Calculated properties

Compound; Case; Functional; Remark; Result
reduced-density amorphous InGaZnO₄ (ρ = 4.75 g cm⁻³); "O atom (bonded to 3 In; 3.29 Å from the defect) at an O vacancy (charge 0; the missing O was bonded to 2 In, 1 Ga and 1 Zn; nearest metals Ga at 2.0 Å, Zn at 2.5 Å, In at 2.6 Å, In at 2.9 Å and Zn at 3.3 Å)"; r2SCAN; "not checked against measurements; a learned potential made the glass; with the core hole its sign may differ"; "O 1s binding energy shift in the initial-state approximation, relative to the O mean in the pristine film -0.53 eV; initial-state contribution to the O 1s binding energy shift, referenced to the same atom with no defect present 0.03 eV"
bare Ru(0001); reaction Ru(EtCp)2 → C14H17Ru* + H* (dissociative adsorption), 1.01 nm² cell; r²SCAN+rVV10; crowded by its periodic images; "transition-state interatomic distance of the H–C bond broken in the reaction 1.54 angstrom; lower bound on ν‡ (imaginary mode, absolute value) 1001 1/cm"